ZnAl3 (C2/m) was studied in DFT-PBEsol, where its lattice constant a equals 4.862 Å, its lattice constant b equals 2.817 Å, its lattice constant c equals 9.331 Å, its density equals 3.863 g/cm³, its mean distance to the nearest neighbour equals 2.774 Å and its β of the conventional cell equals 100.1 °. Within DFT-PBEsol, the (10-11) surface of PtCu6 (R-3m) (3.5 Å film) (remark: doubtful) is found to have a density of states within about 0.2 eV of the Fermi level of 0.269 states/eV per atom. Within PBEsol+DMFT, LiMgPdSn-type CrFeCoGe (110) (8.0 Å thick layer) is found to have a largest lasting moment of a d shell in the paramagnet of 3.356 μB and a largest instantaneous moment of a d shell of 3.638 μB. The (010) surface of Sr2CdTeO6 (C2/m) (11.5 Å film) was studied in r²SCAN+D4, where its electron affinity equals 4.37 eV. Within DFT-r2SCAN, a neutral In vacancy (site 2 of 2) in Pt12PdIn3 (P4/mmm) (32-atom cell) is found to have a mean outward shift of the defect site's first shell of neighbours of -0.062 Å and a largest shift of a host atom of 0.109 Å. Zr2Cu2SiGeAs2 (P-4m2) was studied in DFT-r2SCAN, where its energy of mixing from ZrCuGeAs and ZrCuSiAs in the P4/nmm structure equals 2.494 meV/atom. HfTi3As2P2 (11-20) (P3m1) (3.6 Å thick layer) was studied in DFT-HSE06 (remark: doubtful: it includes the strain energy of another functional's geometry), where its surface energy equals 1.21 J/m². Within HSE12, SrCo2Ga5 (Immm) is found to have a calculated band gap of 0.00 eV. Ni-site Be in B2 nickel monoaluminide (1 in every 16 substituted) was studied in DFT-r2SCAN, where its density of states within about 0.4 eV of the Fermi level equals 0.389 states/eV per atom. Ni2HfGe2 (100) (P4/nmm) (5.6 Å thick layer) was studied in WC, where its work function equals 4.22 eV. The (101) surface of Ti4RuPd (P4/mmm) (8.7 Å film) was studied in WC (remark: doubtful: it includes the strain energy of another functional's geometry), where its surface energy equals 2.55 J/m². Ta4RhCo (101) (P4/mcc) (5.8 Å thick layer) was studied in DFT-r2SCAN, where its surface energy equals 2.83 J/m². Within DFT-r2SCAN, RhCo4 (I4/mmm) is found to have a lowest optical phonon at the zone centre (negative if imaginary) of 117.2 cm⁻¹. CaLaNiCu (110) (Amm2) (7.1 Å thick layer) was studied in DFT-PBEsol, where its surface energy equals 0.88 J/m². Within DFT-r2SCAN, Si-site Sn (4-fold site) in ScPt2Si2 (P4/nmm) (1 in every 16 substituted) is found to have a density of states within about 0.4 eV of the Fermi level of 0.435 states/eV per atom. Se-site Sb in Hf2SeTe3 (P-3m1) (1 in every 6 substituted) was studied in r²SCAN+D3(BJ), where its lattice constant a equals 7.807 Å, its lattice constant c equals 6.747 Å, its mean distance from the doped site to its 3 nearest neighbours equals 2.866 Å and its change in volume per atom equals 0.574 %. WMo3P6Sb2 (Cm) was studied in PET-OMAD-S (machine-learned potential), where its volume equals 16.0 Å³ per atom. Within PBEsol+SOC, Hf3VN4 (Pm-3m) (remark: not the ground state; doubtful: the run may have ended in a false, metastable or unconverged electronic or spin state) is found to have a magnetic moment of 0.00 μB per atom. A neutral vacancy on the As sublattice (site 4 of 6) in NbMo3As6 (Cm) (30-atom cell, chemical potentials of the pure elements) was studied in DFT-PBEsol, where its formation energy equals 3.04 eV. Sb-site Ge (site 1 of 2) in MnCoSb (Fm-3m) (1 in every 8 substituted) was studied in DFT-r2SCAN, where its density of states within about 0.4 eV of the Fermi level equals 0.430 states/eV per atom, its spin polarisation near the Fermi level equals 15.26 %, its net spin moment of the cell equals 34.84 μB and its largest spin moment on one atom equals 3.886 μB. Mg5ZnGa6 (001) (Immm) (6.3 Å thick layer) was studied in SevenNet-l3i5 (machine-learned potential), where its surface energy equals 0.44 J/m². Within PET-MAD-S 1.6 (machine-learned potential), a neutral vacancy on the Se sublattice (next to 2 Mo and 1 Pt) in a sheet of PtVMoSe6 (27-atom cell, chemical potentials of the pure elements) is found to have a formation energy of 1.35 eV. Zr2HF (P-4m2) was studied in SevenNet-0 (machine-learned potential) (remark: doubtful: the cell and its end members may not have kept one structure), where its energy of mixing from ZrH and ZrF in the P42/mmc structure equals 10.27 meV/atom. Within DFT-PBEsol, K4H3F (100) (I4/mmm) (5.5 Å thick layer) is found to have an electron affinity of 0.64 eV.